{"formula": "Zn2RuZr3", "sg": "P4/mmm", "xc": "HSE06 hybrid DFT", "lowest optical-branch frequency at the BZ center (negative for an imaginary mode) [1/cm]": 85.09}
{"formula": "Ag3Au", "sg": "Fmmm", "xc": "r2SCAN meta-GGA", "density of states within about 0.4 eV of the Fermi energy [states/eV per atom]": 0.255}
{"formula": "Ba2Al4Si3Sn", "sg": "P-4m2", "xc": "DFT (PBEsol)", "lowest optical-branch frequency at the BZ center (negative for an imaginary mode) [1/cm]": 56.96, "300 K lattice-scattering resistivity in the basal plane [μΩ·cm]": 15.28, "e-ph resistivity at 300 K (I ∥ c) [μΩ·cm]": 180.2, "λ_ep": 0.525, "electron mean free path λ (300 K) [nm]": 6.920}
{"formula": "MgRh5", "sg": "R32", "case": "at 6 GPa", "xc": "r2SCAN meta-GGA", "lowest optical-branch frequency at the BZ center (negative for an imaginary mode) [1/cm]": 115.3}